Calculated properties

MnInN₂ (I-42d, no. 122) by r2SCAN → ρ_calc 6.01 g/cm3, energy relative to competing phases 188 meV atom⁻¹, crystal binding energy relative to isolated atoms 3.95 eV/atom, DOS at the Fermi level 0.25 per eV per atom
RuIr3O8 (Immm) by r2SCAN → ρ_calc 10.55 g/cm3, energy relative to competing phases -1 meV atom⁻¹, crystal binding energy relative to isolated atoms 5.22 eV/atom, DOS at the Fermi level 0.42 per eV per atom
Mo6Ru3PtN2 (P-6m2) by r2SCAN → ρ_calc 11.55 g/cm3, crystal binding energy relative to isolated atoms 5.86 eV/atom, DOS at the Fermi level 0.658 per eV per atom
Rb₂MnSnSe₂S₂ (P-42₁m, no. 113) by r2SCAN+rVV10 → ρ_calc 4.23 g/cm3, energy relative to competing phases 20 meV atom⁻¹, crystal binding energy relative to isolated atoms 3.57 eV/atom
BaSr2Ge3O9 (P-1) by r2SCAN → ρ_calc 4.81 g/cm3, energy relative to competing phases -11 meV atom⁻¹, crystal binding energy relative to isolated atoms 5.35 eV/atom
Ni₆In₄SnBi₃ (R3m, no. 160) by r2SCAN → ρ_calc 8.87 g/cm3, energy relative to competing phases 43 meV atom⁻¹, crystal binding energy relative to isolated atoms 3.52 eV/atom, DOS at the Fermi level 0.58 per eV per atom
Na3Cu26 (P4/mmm) by r2SCAN+rVV10 → ρ_calc 7.11 g/cm3, energy relative to competing phases 52 meV atom⁻¹, crystal binding energy relative to isolated atoms 3.77 eV/atom, DOS at the Fermi level 0.29 per eV per atom
Ag4MgCd8In3Se15I (Pm) by r2SCAN → ρ_calc 5.42 g/cm3, energy relative to competing phases 25 meV atom⁻¹, crystal binding energy relative to isolated atoms 2.80 eV/atom
Ba₄PdSe₃ (Pm-3m, no. 221) by r2SCAN+rVV10 → ρ_calc 5.22 g/cm3, crystal binding energy relative to isolated atoms 4.56 eV/atom
BiAl2O3F3 (P31m) by r2SCAN+rVV10 → ρ_calc 5.53 g/cm3, energy relative to competing phases 8 meV atom⁻¹, crystal binding energy relative to isolated atoms 5.43 eV/atom
NiTe2 (Pnnm) by r2SCAN → ρ_calc 7.63 g/cm3, energy relative to competing phases 67 meV atom⁻¹, DOS at the Fermi level 0.57 per eV per atom [measured: NiTe2 (melonite, P-3m1): density = 7.73 g/cm³ (calculated from X-ray cell)]
KBa3Ge2Ta2O12 (Pn-3m) by r2SCAN → ρ_calc 7.34 g/cm3, energy relative to competing phases 153 meV atom⁻¹, crystal binding energy relative to isolated atoms 5.90 eV/atom, DOS at the Fermi level 0.14 per eV per atom
RhIr₄ (I4/m, no. 87) by PBEsol → ρ_calc 20.79 g/cm3, energy relative to competing phases 0 meV atom⁻¹, DOS at the Fermi level 1.00 per eV per atom
Ge₃SiO₈ (Cmmm, no. 65) by r2SCAN → ρ_calc 5.81 g/cm3, energy relative to competing phases 50 meV atom⁻¹, crystal binding energy relative to isolated atoms 5.32 eV/atom
TaVO₅ (Pnma, no. 62) by r2SCAN → ρ_calc 4.50 g/cm3, energy relative to competing phases -37 meV atom⁻¹, crystal binding energy relative to isolated atoms 6.67 eV/atom
YScMg₇Sn (P4/mmm, no. 123) by r2SCAN → ρ_calc 2.95 g/cm3, energy relative to competing phases 75 meV atom⁻¹, crystal binding energy relative to isolated atoms 2.49 eV/atom, DOS at the Fermi level 0.60 per eV per atom